1. Cu3Sn in P63/mmc, dilute limit of Na doping: r2SCAN ΔH_sol(Na on Cu site) 0.87 eV, ΔH_sol(Na on Cu site) at saturation 1.46 eV, misfit volume of substitutional sodium on the copper sublattice 9.1 Å³, Eb(Na_Cu–vacancy) 0.31 eV